Simulation summary

Formula	Space group	Case	Theory	Remark	Result
ScInN2	#8	-0.75% uniaxial strain along [010]	BLYP	-	mean atomic volume 12.8 A^3/atom
Ta3Zn	#25	on the lattice of Hf3Zn	vdW-DF-cx	-	DOS within ~0.2 eV of E_F 0.916 states/eV per atom; ⟨v_F⟩ 2.907 10⁵ m/s
TiMo3Se8	#44	-	r2SCAN+rVV10	-	formation enthalpy -0.82 eV/atom
Fe3NiB4	#44	-2% uniaxial strain along [001]	PBEsol	-	length of lattice vector a 2.931 angstrom; length of lattice vector b 2.929 angstrom; c lattice constant 14.37 angstrom; ρ 7.255 g/cc; mean distance to the closest neighbouring atom 1.926 angstrom; minimum distance from Ni to its nearest neighbors 2.053 angstrom
Ge4S5Se3	#156	-	PBE+D3(BJ)	-	formation enthalpy -0.28 eV/atom
SrPbTi2O6	#107	on the lattice of BaSrTi2O6	PBEsol+U	-	theoretical smallest direct gap 2.316 eV
MgO	-	-	PBEsol+U	-	highest Γ-point phonon frequency of the simulation cell 551.2 cm-1
WMo	Cmmm	-3% biaxial strain in the (100) plane, other dimensions held	EAM (force field)	-	E_strained − E_unstrained 64.14 meV atom⁻¹; average in-plane stress (σ_xx + σ_yy)/2 (tensile > 0) -22.89 GPa
Pb2ZrSnO6	#25	+1.5% uniaxial strain along [100], other dimensions held	HSE06@PBE	-	theoretical smallest direct gap 3.881 eV
cotunnite-type CaH2	#62	-	r²SCAN	-	theoretical band-gap energy 3.50 eV
FeGa4	Im-3m	-	MACE-MPA-0 (machine-learned potential)	-	Hill shear modulus 63.64 GPa; polycrystalline Young's modulus (Hill) 155.2 GPa; stiffness matrix element C11 166.7 GPa; stiffness matrix element C12 55.09 GPa; stiffness matrix element C44 69.48 GPa; highest Γ-point phonon frequency of the simulation cell 322.8 cm-1
MgCN2	#166	-	MACE-MPA-0 (machine-learned potential)	-	lowest ω_opt(Γ) (< 0 if imaginary) 224.4 cm-1
TaAl	#166	-	PBE	-	ρ 9.941 g/cc; mean distance to the closest neighbouring atom 2.891 angstrom; length of lattice vector a 2.923 angstrom; c lattice constant 14.08 angstrom; average Ta-site bond length (12 nearest neighbors) 2.907 angstrom
Zn2CdSe3	#36	-	r²SCAN	-	electron band mass 0.12 mₑ
Fe2CoPt3Ni2	#47	-	PW91	-	magnetic moment per atom 1.28 Bohr magnetons per atom
Sc3InN4	#166	+2.4% uniaxial strain along [0001], other dimensions held	PBEsol	-	hole effective mass (harmonic mean over directions) 0.395 mₑ; E_strained − E_unstrained 7.807 meV atom⁻¹; σ (uniaxial, tension positive) 9.265 GPa
rock-salt LuS	Fm-3m	-3% biaxial strain in the (110) plane	PET-OMat-S (machine-learned potential)	-	E_strained − E_unstrained 17.88 meV atom⁻¹; average in-plane stress (σ_xx + σ_yy)/2 (tensile > 0) -5.463 GPa
TaWSn2S8	#25	-	r2SCAN+rVV10	-	DOS within ~0.4 eV of E_F 0.301 states/eV per atom
MnFePtNi	Pmmm	+1.5% biaxial strain in the (010) plane	PBEsol	not the ground state	DOS within ~0.2 eV of E_F 1.213 states/eV per atom; spin polarisation in the vicinity of the Fermi level 27.83 %; largest atomic spin magnetic moment 2.682 μ_B; E_strained − E_unstrained 4.938 meV atom⁻¹; average in-plane stress (σ_xx + σ_yy)/2 (tensile > 0) 3.900 GPa
Ba3Sn2O7	#69	on the lattice of Sr3Sn2O7	PBE0@PBE	-	theoretical band-gap energy 5.03 eV
Ge3C	#156	+1.12% shear strain between [11-20] and [1-100]	MACE-MPA-0 (machine-learned potential)	-	E_strained − E_unstrained 0.193 meV atom⁻¹; tangential stress 0.323 GPa
GeSb2STe3	#160	-	r2SCAN+rVV10	doubtful: it includes the strain energy of another functional's geometry	formation enthalpy -0.12 eV/atom
MgZn5O6	#164	-1% uniaxial strain along [11-20]	PBE	-	mean ε_trans 0.311 %
Zr3CN	#148	-2% biaxial strain in the (0001) plane	PBEsol	-	DOS within ~0.2 eV of E_F 0.689 states/eV per atom; E_strained − E_unstrained 14.68 meV atom⁻¹; average in-plane stress (σ_xx + σ_yy)/2 (tensile > 0) -8.208 GPa